Simulation summary

r2SCAN+rVV10 run on cesium titanium sulfide Cs2TiS3 [#63], (1 1 1) facet finished: VBM depth below vacuum = 4.6 eV
r2SCAN meta-GGA run on Ag2ScAlO4 [P2/m], (11-1) surface finished: VBM depth below vacuum = 5.2 eV
r2SCAN+rVV10 run on lead hafnium oxide Pb2HfO4 [#55], (1 1 0) facet finished: VBM depth below vacuum = 5.2 eV
r2SCAN+rVV10 run on barium magnesium antimonide BaMg2Sb2 [#164], (01-11) facet finished: VBM depth below vacuum = 3.9 eV
r2SCAN meta-GGA run on Cu6GeWS8 [#216], (1 1 0) facet finished: VBM depth below vacuum = 5.0 eV
r2SCAN+rVV10 run on tetragonal WO3 [P4/ncc], (001) surface finished: VBM depth below vacuum = 8.4 eV
r2SCAN+U run on chromium fluoride CrF3 [#167], (01-12) facet finished: VBM depth below vacuum = 8.3 eV
r2SCAN+rVV10 run on strontium hafnium selenide SrHfSe3 [#63], (1 3 0) facet finished: VBM depth below vacuum = 5.0 eV
r2SCAN+rVV10 run on Cd3SeS2 [Cc], (010) surface finished: VBM depth below vacuum = 6.2 eV
r2SCAN meta-GGA run on BN [#194], (0001) facet finished: VBM depth below vacuum = 6.1 eV
r2SCAN+U run on CrTc2O2F7 [#15], (1 0 0) facet finished: VBM depth below vacuum = 6.4 eV
r2SCAN meta-GGA run on sodium tungsten oxide Na6WO6 [#148], (10-11) facet finished: VBM depth below vacuum = 3.4 eV